{"formula": "bond cleavage in cyclo[C(CC)CCH(O)CCHCH]* yielding cyclo[CCCH(O)CCHCH]* and C2* on the Mo(111) slab", "xc": "harmonic transition-state theory on RPBE//rev-vdW-DF2", "remark": "the saddle has no imaginary mode on a rigid slab; the barrier may be too low, as DFT didn't follow the whole path", "log10 of the forward rate constant in s⁻¹ (200 °C)": 3.3, "log10 of the forward rate constant in s⁻¹ (300 °C)": 5.0, "log10 of the forward rate constant in s⁻¹ (400 °C)": 6.2, "log10 of the backward rate constant in s⁻¹ (300 °C, per site at unit coverages)": 4.5}
{"formula": "HI precursor or reactant on an unpassivated α-Al2O3(0001) surface", "case": "associative (non-dissociative) adsorption at 0.73 nm⁻²", "xc": "r2SCAN+rVV10", "remark": "at best metastable, as a reacted form is lower in r2SCAN+rVV10", "net Bader charge on the adsorbate [e]": 0.04, "vacuum level shift on adsorption [eV]": -0.52}